DFT results

## ErAu4 (I4/m)
BEEF-vdW results
magnetic moment per atom: 0.51 μ_B/atom

## CuAlF6(11-20) slab (R-3), film 9.7 angstroms in thickness
r2SCAN meta-GGA results
magnetic moment per atom: 0.12 μ_B/atom

## Sr4Mn3ReSi4 (I-42m)
DFT (PBEsol) results
magnetic moment per atom: 0.56 μ_B/atom

## CeNbO4 (I41/a), (001) surface, 5.6 Å film
PBEsol+SOC results
magnetic moment per atom: 0.16 μ_B/atom